Calculated properties

We ran r2SCAN on P on In's site next to P on In's site in zinc-blende InP (space group F-43m) (charge 0, C1 symmetry, local vibrational mode: the 11th highest of 15 found about its light atoms, in a phonon gap) (remark: further local modes may be missing) and found that its squared amplitude of the mode's normalized mass-weighted eigenvector on one P atom 2.19 Å from the defect's P is 0.47, its squared mass-weighted eigenvector weight on the defect's P having the shorter P-P nearest-neighbor distance is 0.22, its fraction of the mode's kinetic energy on a nearby In atom is 0.08, its squared amplitude of the mode's normalized mass-weighted eigenvector on one P atom 2.29 Å from the defect's P is 0.06, its squared amplitude of the mode's normalized mass-weighted eigenvector on one P atom 2.22 Å from the defect's P is 0.05 and its deviation of the local-mode displacement from a ⟨111⟩ direction for the defect P atom having the shorter P–P nearest-neighbour distance is 19 deg.